## wurtzite gallium phosphide(11-20) surface (space group P63mc, no. 186), 3.8 Å slab
DFT (PBEsol) results
IP: 5.8 eV
expt.: GaP (F-43m): ionisation energy 5.86 eV

## monoclinic WMo3S6Se2 (space group Cm, no. 8), V_S^× (site 3 of 6), relative to the pure elements, supercell of 24 atoms
optB86b-vdW results
remark: doubtful: it includes the strain energy of another functional's geometry
defect formation enthalpy ΔH_f: 3.2 eV

## monoclinic IrPtCo2Ni4Si8 (space group Cm, no. 8)
MACE-MPA-0 (machine-learned potential) results
E_form: -0.6 eV atom⁻¹

## trigonal SiGe (space group P3m1, no. 156), V_Ge^× (site 4 of 4), in the germanium-rich limit, using a cell of 32 atoms
SCAN results
remark: doubtful: it includes the strain energy of another functional's geometry
defect formation enthalpy ΔH_f: 3.7 eV